First-principles data

- baddeleyite-type HfO<sub>2</sub>, titanium–silicon complex (Ti<sub>Hf</sub>–Si<sub>Hf</sub>), charge -1, C1 symmetry: RPBE at r2SCAN's lattice mean distance from Si to 3 O neighbours (for the defect's Si) 1.673 Å
- amorphous In-Zn oxide (In:Zn = 2:1), O atom (bonded to 2 In and 1 Zn; 2.10 Å from the defect) at interstitial H (charge -1; as a hydroxyl; nearest metals Zn at 2.4 Å, Zn at 2.5 Å, Zn at 2.5 Å, Zn at 2.6 Å and In at 3.0 Å): DFT (r2SCAN) (remark: not checked against measurements; a learned potential made the glass; it may ionize in a larger cell; metals trap two of the electrons, and in HSE06 such forms are almost never as stable as charge +1; without the cell's charged background, about 0.2 eV higher per unit of positive charge; with the core hole its sign may differ) initial-state O 1s binding-energy shift (relative to its element's mean in the defect-free film) -0.07 eV, initial-state O 1s binding-energy shift (relative to the same atom without the defect) 0.04 eV
- HfAl (space group #63), vacancy–nitrogen complex (Va<sub>Hf</sub>–N<sub>i</sub>): DFT (r2SCAN) (remark: not checked against measurements; a lower pair with a displaced host atom isn't counted; only metastable, as the same atoms are lower as a pair) formation energy relative to that of N's most stable site (extreme Hf-rich limit, where a native defect costs no energy) 3.71 eV, formation energy relative to that of N's most stable site (extreme Al-rich limit, where a native defect costs no energy) 2.38 eV, formation energy relative to that of N's most stable site (chemical potentials midway between their two extremes) 3.04 eV
- Rh (space group #225), randomly distributed Ti_Rh substitutional defects, 5.8 per 100 lattice sites, atoms at rest, averaged over directions: r2SCAN + Kubo-Greenwood on PBEsol geometries residual resistivity 16.3 μΩ cm, residual resistivity per defect concentration 2.8 μΩ cm per % of sites
- β-Si<sub>3</sub>N<sub>4</sub>(0001) functionalized with NH<sub>2</sub> at 6.0/nm² and NH at 6.0/nm², band of the Si-N stretch of NH2 bonded to Si (mixed with the motion of the slab's own bonds; the lower in wavenumber of 2 such; one mode per cell) at the reacting site after the step N-H* + Hf(NEtMe)4 → N-Hf(NEtMe)3* + HNEtMe, 1.5 nm² cell: rev-vdW-DF2 (remark: not checked against measurements; the product may have lower forms; less sure, as it couples to atoms that were held) infrared intensity (per cell, field normal to the surface) 18 km/mol
- reaction Ni(EtCp)2(g) + 5 H2(g) → Ni(s) + 7 C2H4(g): RPBE//rev-vdW-DF2 (remark: this method missed its lab check, putting depositions too far uphill) electronic reaction energy -0.03 eV, reaction free energy with each gas at 1 bar (200 °C) -1.10 eV, reaction free energy with each gas at 1 bar (300 °C) -1.43 eV, reaction free energy with each gas at 1 bar (400 °C) -1.73 eV
- wurtzite AlN, aluminum-site sodium (Na<sub>Al</sub>), net spin 2 μB at charge +2 and 3 μB at charge +1: DFT (r2SCAN) (remark: the spin is unsure; may be a broken-symmetry spin state; one charge would lose its carrier to a band; such values missed their lab check) relaxation energy (charge +2, from the geometry of charge +1) 0.33 eV, Huang Rhys factor (charge +2, from the geometry of charge +1) 4.1, effective phonon energy (charge +2, along the +2/+1 configuration coordinate) 55 meV, relaxation energy (charge +1, from the geometry of charge +2) 0.34 eV, Huang Rhys factor (charge +1, from the geometry of charge +2) 4.3, effective phonon energy (charge +1, along the +2/+1 configuration coordinate) 57 meV
- amorphous gallium zinc oxide with an atomic Ga:Zn ratio of 5:1, Zn atom (bonded to 5 O at 1.91 to 2.45 Å), defect-free, quenched sample 3: r2SCAN with semicore states (remark: such values missed their lab check; a learned potential made the glass) quadrupole coupling C_Q of ⁶⁷Zn 19.4 MHz
- cubic BN (F-43m) with Cd on 6.25% of the B sites (5.3×10²¹ cm⁻³), periodic array of neutral dopants, at the undoped r2SCAN lattice, no spin-orbit coupling: TASK on r2SCAN geometries (remark: not checked against measurements; its carriers are neither clearly free nor bound; the valence band edge is ill-defined) calculated mean energy of the second-lowest minority-spin impurity band in the gap (above the valence band edge) 0.63 eV, calculated bottom of the second-lowest minority-spin impurity band in the gap (above the valence band edge) 0.45 eV, calculated top of the second-lowest minority-spin impurity band in the gap (above the valence band edge) 0.96 eV, filling of the second-lowest minority-spin impurity band in the gap 52 %, share on Cd of the second-lowest minority-spin impurity band in the gap 20 %, share on Cd's neighbors of the second-lowest minority-spin impurity band in the gap 44 %
- Ge4SeS3 (space group P-1), B on Ge's site, an ordered alloy, on the 2i site with 2 S + 1 Se neighbours at a mean 2.47 Å, with the pure elements as reservoirs: rev-vdW-DF2 with HSE06 band edges (remark: a lower state may be missing; not checked against measurements) formation energy with Fermi level in mid gap 1.17 eV, most stable charge with Fermi level in mid gap 1 e
- anatase-type TiO<sub>2</sub> with Ti-site co-doping by 1 Nd and 1 Ta per 16 formula units, lowest arrangement found, stress-free: r2SCAN+rVV10 (remark: this method missed its lab check; the rutile cell is partly reconstructed; the rutile cell can't hold a distortion that may lower it; these methods wrongly put other TiO2 phases below rutile) energy relative to the rutile phase 8.2 meV per formula unit
- amorphous In-Ga-Zn oxide (In:Ga:Zn = 1:3:2), Ga atom (with a share of the trapped electrons; neighbours O at 1.82, 1.86 and 2.05 Å; nearest metal In at 2.57 Å; 2.34 Å from the defect) at interstitial H (charge -1; as a hydroxyl; nearest metals Ga at 2.3 Å, Zn at 2.4 Å, Zn at 2.7 Å, In at 2.8 Å and Ga at 2.8 Å): DFT (r2SCAN) (remark: not checked against measurements; a learned potential made the glass; metals trap two of the electrons, and in HSE06 such forms are almost never as stable as charge +1; includes a lasting rearrangement of the glass; without the cell's charged background, about 0.2 eV higher per unit of positive charge; with the core hole its sign may differ) initial-state Ga 1s binding-energy shift (relative to its element's mean in the defect-free film) 0.27 eV, initial-state Ga 1s binding-energy shift (relative to the same atom without the defect) 0.55 eV